At the DFT-PBEsol level, MgZn4S3Se2 [R3m, no. 160] (+2.4% uniaxial strain parallel to [1-100]) shows a strain energy E_s of 2.942 meV per atom and a uniaxial stress (tension positive) of 1.882 GPa. At the PBEsol+D3 level, wurtz-stannite Ag2ZnSiS4 (-1% biaxial strain parallel to (001)) shows a strain energy E_s of 1.319 meV per atom and a mean in-plane normal stress in the tension-positive convention of -1.137 GPa.